Computed values

Compound & Space group & Theory & V/N [Å³/atom] \\
\hline
In2AlGaN3As & Cm & r2SCAN & 16 \\